Computed values

grain-boundary Si in fcc Cu, S11 (113)[1-10] symmetric tilt boundary, one solute atom per 0.85 nm² by r2SCAN (remark: this method missed its lab check) -> E_seg at the most favorable segregation site, relative to a substitutional site in bulk Cu (negative if bound) -0.08 eV